Simulation summary

## Cs2Rb2CdP2 (space group R-3m)
DD-r2SCANH results
theoretical direct gap Eg,dir: 2.032 eV

## BaBi2Al2O7 (space group R32), under biaxial strain of +0.75% in the (0001) plane
DFT-LDA results
theoretical direct gap Eg,dir: 3.471 eV

## PbMgSeTe (space group R3m), using the PbCdSeTe cell parameters
r2SCAN0 results
theoretical direct gap Eg,dir: 2.208 eV

## BaHSCl (space group P63mc)
DFT (PBEsol) results
theoretical direct gap Eg,dir: 3.470 eV